## Zr2GeTe in R3m, (01-15) surface
RPBE results
adsorption energy of intact N2 (RPBE): -0.61 eV